Calculated properties

r²SCAN run on cubic Sc2O3 in Ia-3, #206, N interstitial finished: closest nitrogen–oxygen distance, charge state +3 = 1.30 Å, closest nitrogen–oxygen distance, charge state +2 = 1.36 Å